Calculated properties

[r²SCAN+D3(BJ)] monoclinic ordered WS₀.₇₅Se₁.₂₅ (No. 8), Cm-ordered, unlike-pair fraction 45%: heat of formation = -0.75 eV/atom
[SevenNet-0+D3(BJ) (machine-learned potential)] trigonal ordered Ge₀.₂₅Si₀.₇₅O₂ (No. 150), P321-ordered, unlike-pair fraction 50%: heat of formation = -2.53 eV/atom
[PET-OMAD-S (machine-learned potential)] Mg2SSe (Cm): heat of formation = -1.32 eV/atom
[MACE-MPA-0 (machine-learned potential)] orthorhombic ordered Sn₀.₅Ge₀.₅S₂ (No. 65): heat of formation = -0.07 eV/atom
[DFT (PBE)] CoPtNi2 (Pmmm): heat of formation = -0.04 eV/atom
[DFT (PBE)] rhombohedral NiCu₅O₈ (No. 166) (remark: doubtful): heat of formation = -0.54 eV/atom
[r2SCAN meta-GGA] tetragonal TaZrSi₂ (No. 123): heat of formation = -0.38 eV/atom
[DFT (PBEsol)] tetragonal AuMgNa₄ (No. 97): heat of formation = -0.09 eV/atom
[DFT-LDA] tetragonal PtRu₇ (No. 123): heat of formation = 0.52 eV/atom
[DFT-LDA] Ga4Se3S (P3m1), P3m1 order with 0% unlike pairs (remark: doubtful: it includes the strain energy of another functional's geometry): heat of formation = -0.58 eV/atom
[DFT (PBEsol)] tetragonal Bi₂MnCa (No. 119): heat of formation = -0.28 eV/atom
[DFT (PBEsol)] monoclinic AgSbO₂ (No. 12): heat of formation = -0.86 eV/atom
[PBE+D3(BJ)] WMoSe4 (P21/m): heat of formation = -0.51 eV/atom
[DFT (PBE)] hexagonal SnBaO₃ (No. 194) (remark: doubtful): heat of formation = -1.94 eV/atom
[revTPSS] trigonal Sn₄Ni₄Co₃ (No. 156) (remark: doubtful: it includes the strain energy of another functional's geometry): heat of formation = -0.13 eV/atom
[DFT (PBE)] rhombohedral HgCaF₂I₂ (No. 166): heat of formation = -1.67 eV/atom
[DFT (PBEsol)] tetragonal Zr₂PbSrO₆ (No. 121): heat of formation = -2.94 eV/atom
[DFT (PBE)] orthorhombic NiPt₂Co (No. 47): heat of formation = -0.10 eV/atom
[r2SCAN meta-GGA] Pt6PbSi2 (P-6): heat of formation = -0.43 eV/atom
[PET-MAD-S 1.6 (machine-learned potential)] Zn3STe2 (I4/mmm): heat of formation = -0.37 eV/atom
[r2SCAN meta-GGA] magnetite (Fe₃O₄) (No. 227) (remark: doubtful: it includes the strain energy of another functional's geometry): heat of formation = -1.67 eV/atom [observed: formation enthalpy -1118.4 kJ/mol (magnetite, α, 298 K)]
[r2SCAN meta-GGA] orthorhombic ordered Sn₀.₅Ge₀.₅Pb₇ (No. 38) (remark: doubtful: it includes the strain energy of another functional's geometry): heat of formation = 0.19 eV/atom
[DFT (PBE)] tetragonal In₄Au₄NiTm₂ (No. 123): heat of formation = -0.34 eV/atom
[DFT (PBEsol)] orthorhombic ordered Nb₀.₅Ta₀.₅Si₂ (No. 38): heat of formation = -0.43 eV/atom
[r²SCAN+rVV10] TaWMo2P4 (Pmm2) (remark: doubtful: it includes the strain energy of another functional's geometry): heat of formation = -0.71 eV/atom
[WC] orthorhombic TaBiO₄ (No. 31) (remark: doubtful: it includes the strain energy of another functional's geometry): heat of formation = -2.09 eV/atom
[SevenNet-0 (machine-learned potential)] Zr2SSe3, sheet: heat of formation = -1.37 eV/atom
[DFT (PBE)] LiCaGaF6 (P-31c): heat of formation = -3.17 eV/atom
[rev-vdW-DF2] tetragonal Pd₄ZrSrSi₄ (No. 99) (remark: doubtful: it includes the strain energy of another functional's geometry): heat of formation = -0.66 eV/atom
[PBEsol+SOC] hexagonal WN (No. 186), input structure in space group P63mc (remark: doubtful: it includes the strain energy of another functional's geometry): heat of formation = -0.40 eV/atom [observed: WN (δ, WC-type, P-6m2): formation enthalpy -24.5 kJ/mol (298 K)]
[DFT (PBE)] hexagonal W₂MoNbS₄Se₄ (No. 187) (remark: doubtful: it includes the strain energy of another functional's geometry): heat of formation = -0.74 eV/atom
[DFT (PBE)] TiTaAl2 (P4/mmm) (remark: doubtful: it includes the strain energy of another functional's geometry): heat of formation = -0.32 eV/atom